DFT results

HSE06 predicts that the Pd$_7$In(100) surface [I4/mmm] (9.8 Å film) has a N(E) within ~0.2 eV of E$_F$ of 0.692 states/eV per atom.
r²SCAN+SOC gives Nb2ZnAl3 [P63/mmc] a N(E) within ~0.4 eV of E$_F$ of 0.355 states/eV per atom.
PBEsol gives $\mathrm{Mn_{Cu}}$ in Sr$_2$Cu$_2$CoO$_2$Se$_2$ [I4/mmm] (1 in 8) a N(E) within ~0.4 eV of E$_F$ of 0.350 states/eV per atom, a spin polarisation near the Fermi level of -70.31 %, a total spin magnetic moment of the cell of 12.82 Bohr magnetons and a largest local magnetic moment (spin contribution) of 3.849 Bohr magnetons.
PET-OMat-S (machine-learned potential) gives TaNbAs$_2$Se$_2$ [C2/c] a cell volume per atom of 19 Å³ per atom.
rev-vdW-DF2 gives $\mathrm{V_{Te}}^{0}$ (site 1 of 3) in TaW$_3$Se$_5$Te$_3$ [P3m1] (48-atom cell, from the pure elements) (remark: doubtful: it includes the strain energy of another functional's geometry) a formation energy E$_f$ of 2.5 eV.
r²SCAN+rVV10 gives ZrSn3O8 [Immm] (remark: doubtful: it includes the strain energy of another functional's geometry) a ΔE$_f$ of -2.5 eV per atom.
r2SCAN predicts that Y3Au4Ga2 [C2/m] has a ΔE$_f$ of -0.9 eV per atom.
r²SCAN+D3(BJ)-ATM gives the (001) surface of SrYO [C2/m] (7.8 Å film) a work function of 2.5 eV.
HSE06 predicts that $\mathrm{Ge_{Ga}}$ in AuGa$_2$Se$_4$ [P-42m] (1 in 8) has a substitutional energy of 0.5 eV.
SevenNet-0 (machine-learned potential) gives Ba2Sr3Pd [Immm] an arithmetic mean of the Voigt and Reuss shear moduli of 5.45 GPa, a modulus of elasticity (Hill average) of 14.06 GPa, a Voigt-Reuss-Hill Poisson ratio ν$_{VRH}$ of 0.291, a polycrystalline P-wave velocity of 2.307 km s⁻¹, a speed of sound (shear waves, polycrystal) of 1.253 km s⁻¹ and a Debye temperature from elastic constants of 112.0 K.
PBEsol+D3 predicts that the AgZnTe$_2$(110) surface [I-42d] (6.6 Å film) (remark: doubtful: it includes the strain energy of another functional's geometry) has an E$_{surf}$ of 0.6 J m⁻².
HSE06 gives the Mg$_5$AgIn$_4$(110) surface [P4/mmm] (9.2 Å film) a N(E) within ~0.2 eV of E$_F$ of 0.365 states/eV per atom.
MACE-MPA-0 (machine-learned potential) gives VPt$_3$Zn$_2$ [P4/mmm] an elastic stiffness constant C$_{44}$ of 91.58 GPa, a Voigt-Reuss-Hill Poisson ratio ν$_{VRH}$ of 0.327, a polycrystalline P-wave velocity of 4.492 km s⁻¹, a speed of sound (shear waves, polycrystal) of 2.278 km s⁻¹ and a Debye temperature from elastic constants of 312.4 K.
N12 predicts that the Zr$_2$WVC$_4$(11-20) surface [R3m] (7.9 Å film) (remark: doubtful: it includes the strain energy of another functional's geometry) has an E$_{surf}$ of 2.9 J m⁻².
PBEsol predicts that the (100) surface of VWMoGe6 [Fmm2] (9.3 Å film) has a theoretical bandgap of 0.0 eV.
PET-OMAD-S (machine-learned potential) gives In$_3$Al$_2$P$_4$As [C2] a cell volume per atom of 24 Å³ per atom.
PBEsol gives the (101) surface of Pt2Ni3Al5 [P4/mmm] (5.8 Å film) an E$_{surf}$ of 2.2 J m⁻².
HSE06 predicts that a neutral C vacancy (next to 6 Ti) in HfNbTi3C5 [I4mm] (50-atom cell) has a N(E) within ~0.4 eV of E$_F$ of 0.177 states/eV per atom.
r²SCAN+D4 gives $\mathrm{F_{O}}$ (site 2 of 4) in JBW-type silica (1 in 24) (remark: doubtful: the cell's symmetry or starting geometry may have kept it from a lower structure) a substitutional energy of 3.6 eV.
r²SCAN+rVV10 predicts that the Ni$_2$CuAl$_2$(11-20) surface [P3m1] (4.0 Å film) has an E$_{surf}$ of 1.9 J m⁻².
r²SCAN+rVV10 predicts that $\mathrm{V_{Pd}}^{0}$ (site 1 of 2) in PtPd$_3$Se$_8$ [C2/m] (36-atom cell) has a N(E) within ~0.4 eV of E$_F$ of 0.350 states/eV per atom.
PBEsol gives the InAl$_3$P$_4$(010) surface [Cm] (7.9 Å film) a theoretical lowest direct bandgap of 1.807 eV.
r2SCAN predicts that Sr$_3$Au$_2$In$_7$ [C2/m] has a ΔE$_f$ of -0.5 eV per atom.
MACE-MPA-0 (machine-learned potential) gives LiMoOsAl [F-43m] a bulk modulus B of 218 GPa.